Simulation summary

Within r²SCAN, an In atom (neighbours O at 2.11, 2.15, 2.17, 2.19 and 2.24 Å; nearest metal Zn at 3.13 Å; 2.07 Å from the defect) with the most spin in its sphere at an O vacancy (charge +1; the missing O was bonded to 3 In and 1 Ga; nearest metals In at 2.1 Å, In at 2.3 Å, Ga at 2.3 Å, In at 2.5 Å and Ga at 3.4 Å) in non-crystalline InGaZnO4 (remark: a learned potential made the glass; it may ionize in a larger cell; this form is never the stable one in HSE06) is found to have a s-like net spin within the atom's PAW radius of 0.043 electrons, a p-electron spin moment of the atom within its PAW sphere of 0.017 electrons and an atomic d spin population ρd within the PAW radius of 0.003 electrons.